Simulation summary

We ran r2SCAN+rVV10 on Cu2MgTiTe4 in P-42m and found that its theoretical energy band gap is 1.1 eV.
We ran r²SCAN on ThSiSe in I4/mmm, tetragonal and found that its theoretical energy band gap is 0.0 eV.
When Ga2Al2Si11C11O6 in P3m1 is calculated with HSE06, the theoretical energy band gap is 2.4 eV.
We ran DD-r2SCANH with spin-orbit coupling on BiZn7O3F13 in P21 and found that its theoretical energy band gap is 3.5 eV.
We ran HSE06 on Li3CuO2 in Ibam, orthorhombic and found that its theoretical energy band gap is 3.1 eV.
We ran GW (G0W0@r2SCAN) on Al2SbAs in I-42d, tetragonal (start: r²SCAN) and found that its theoretical energy band gap is 2.1 eV.
We ran r²SCAN on Sr2MgTeO6 in C2/m and found that its theoretical energy band gap is 3.5 eV.
We ran HSE06 on Ag2BiIF4 in Pnma, orthorhombic and found that its theoretical energy band gap is 2.6 eV.
When K6Ta4O13 in P4/mmm, tetragonal is calculated with HSE06, the theoretical energy band gap is 1.2 eV.
When Co2GeAs3 in Pm, monoclinic is calculated with r²SCAN, the theoretical energy band gap is 0.0 eV.
We ran r²SCAN on Lu3Ti13C8 in R-3m and found that its theoretical energy band gap is 0.0 eV.
We ran HSE06 on Mg3In2Cl8 in R-3m, rhombohedral and found that its theoretical energy band gap is 4.1 eV.
We ran r²SCAN on LuMnSi2 in C2/m, monoclinic (non-spin-polarized) and found that its theoretical energy band gap is 0.0 eV.
We ran r2SCAN+rVV10 on AgTaMoS4 in Pmma and found that its theoretical energy band gap is 0.5 eV.
When Cs4Ag2VAsTe8 in P-1, triclinic is calculated with HSE06, the theoretical energy band gap is 1.0 eV.
When Fe6Co4AuGa in P4/mmm, tetragonal is calculated with r²SCAN, the theoretical energy band gap is 0.0 eV.
When Mg15BeO16 in P4_2/nmc, tetragonal is calculated with r2SCAN0, the theoretical energy band gap is 4.3 eV.
When Co6Sn2B in Fm-3m, cubic is calculated with r²SCAN, the theoretical energy band gap is 0.0 eV.
When CaMg2B30C6N24 in P-3, trigonal is calculated with HSE06, the theoretical energy band gap is 1.3 eV.
We ran r²SCAN on thallium in P6_3/mmc, hexagonal and found that its theoretical energy band gap is 0.0 eV. Measurements on Tl (P63/mmc) find a band gap of 0 eV (a metal, no gap).
We ran r2SCANh on KBa2BiI2 in P-3m1, trigonal and found that its theoretical energy band gap is 1.9 eV.
When Na2Nb4Mo2O17 in P321 is calculated with HSE06, the theoretical energy band gap is 3.6 eV.
When MgHfO3 in Pna21 is calculated with HSE06, the theoretical energy band gap is 6.5 eV.
When W2Ge in P4/nmm, tetragonal is calculated with r²SCAN, the theoretical energy band gap is 0.0 eV.